DFT results

formula & symmetry & system & method & result & measured \\
\hline
Sr2PtSe & R-3m & - & r2SCAN & a-axis lattice constant 4.379 Å; mean Sr-site bond distance (CN = 6) 3.106 Å & - \\
Si2Ge3C & Imm2 & - & r2SCAN & a-axis lattice constant 3.681 Å; b 11.12 Å; lattice constant c 5.240 Å; crystallographic density D_x 4.430 g/cm³; average distance from each atom to its closest neighbor 2.141 Å; shortest bond length from Si to its first coordination sphere 2.355 Å & - \\
ordered In0.25Ga0.25Al0.5N & Amm2 & biaxial ε_∥ = -1.5%, (001) plane & r2SCAN & a-axis lattice constant 3.172 Å; b 6.361 Å; lattice constant c 9.290 Å; crystallographic density D_x 5.219 g/cm³; average distance from each atom to its closest neighbor 1.920 Å; shortest bond length from In to its first coordination sphere 2.086 Å & - \\
YAg2Zn2 & I4/mmm & - & r2SCAN & a-axis lattice constant 4.100 Å; lattice constant c 11.41 Å; crystallographic density D_x 7.537 g/cm³; average distance from each atom to its closest neighbor 2.648 Å; shortest bond length from Ag to its first coordination sphere 2.627 Å; largest Ag–ligand distance in the first coordination shell 2.899 Å & - \\
ordered Mg0.2Zn0.8S0.2Se0.8 & I-4m2 & +1% [001] uniaxial strain & HSE06 & a-axis lattice constant 4.006 Å; lattice constant c 28.85 Å; crystallographic density D_x 4.546 g/cm³; average distance from each atom to its closest neighbor 2.453 Å; shortest bond length from Se to its first coordination sphere 2.467 Å; largest Se–ligand distance in the first coordination shell 2.556 Å & - \\
Si5CGe4 & R3m & - & r2SCAN & a-axis lattice constant 3.776 Å; lattice constant c 46.37 Å; crystallographic density D_x 3.854 g/cm³; average distance from each atom to its closest neighbor 2.246 Å; shortest bond length from Ge to its first coordination sphere 2.341 Å; largest Ge–ligand distance in the first coordination shell 2.391 Å & - \\
MgInGa4O8 & F-43m & - & r2SCAN & a-axis lattice constant 8.547 Å; crystallographic density D_x 5.808 g/cm³; average distance from each atom to its closest neighbor 2.025 Å & - \\
ordered Sc0.5Al0.5N & P2/m & - & PBEsol & a-axis lattice constant 5.237 Å; b 3.026 Å; lattice constant c 7.417 Å; crystallographic density D_x 4.237 g/cm³; average distance from each atom to its closest neighbor 2.098 Å; conventional unit cell angle β 90.51 degrees & - \\
CuAlS2 & R-3m & - & HSE06 & a-axis lattice constant 3.543 Å; lattice constant c 20.57 Å; crystallographic density D_x 3.445 g/cm³; average distance from each atom to its closest neighbor 2.217 Å; mean Al–neighbor distance (6 nearest neighbors) 2.411 Å & CuAlS2 (chalcopyrite, I-42d): density 3.47 g/cm³ \\
Mg2Sc2Ni & I4/mmm & biaxial ε_∥ = -2%, (001) plane & r2SCAN & a-axis lattice constant 3.142 Å; lattice constant c 20.23 Å; crystallographic density D_x 3.280 g/cm³; average distance from each atom to its closest neighbor 2.878 Å; shortest bond length from Ni to its first coordination sphere 2.702 Å; largest Ni–ligand distance in the first coordination shell 2.702 Å & - \\
InSnF5 & Immm & +1.5% biaxial strain in the (001) plane & r2SCAN & a-axis lattice constant 4.183 Å; lattice constant c 9.056 Å; crystallographic density D_x 3.700 g/cm³; average distance from each atom to its closest neighbor 2.058 Å; shortest bond length from F to its first coordination sphere 1.938 Å; largest F–ligand distance in the first coordination shell 2.091 Å & - \\
chalcopyrite AgFeSe2 & I-42d & - & r2SCAN & a-axis lattice constant 5.924 Å; lattice constant c 10.95 Å; crystallographic density D_x 5.561 g/cm³; average distance from each atom to its closest neighbor 2.440 Å & - \\
ordered Ga0.2Al0.8P0.2As0.8 & Imm2 & external pressure of 1.5 GPa & r2SCAN & a-axis lattice constant 3.962 Å; b 19.80 Å; lattice constant c 5.595 Å; crystallographic density D_x 3.846 g/cm³; average distance from each atom to its closest neighbor 2.408 Å; shortest bond length from Ga to its first coordination sphere 2.386 Å & - \\
IrCu8 & I4/mmm & +0.75% [110] uniaxial strain & r2SCAN & a-axis lattice constant 7.641 Å; lattice constant c 3.647 Å; crystallographic density D_x 10.93 g/cm³; average distance from each atom to its closest neighbor 2.518 Å; shortest bond length from Ir to its first coordination sphere 2.569 Å; largest Ir–ligand distance in the first coordination shell 2.589 Å & - \\
BeTe & F-43m & biaxial ε_∥ = +1.5%, (111) plane & r2SCAN & a-axis lattice constant 5.709 Å; crystallographic density D_x 4.878 g/cm³; average distance from each atom to its closest neighbor 2.452 Å; shortest bond length from Te to its first coordination sphere 2.452 Å; largest Te–ligand distance in the first coordination shell 2.479 Å; relative change in the (111) interplanar spacing -0.572 % & unstrained BeTe (sphalerite, F-43m): a = 5.626 Å (298 K); unstrained BeTe (zincblende, F-43m): density 5.09 g/cm³ (calculated density) \\
Ba2N2H & C2/c & - & r2SCAN & a-axis lattice constant 14.18 Å; b 4.249 Å; lattice constant c 7.100 Å; crystallographic density D_x 4.846 g/cm³; average distance from each atom to its closest neighbor 2.118 Å; conventional unit cell angle β 103.3 degrees & - \\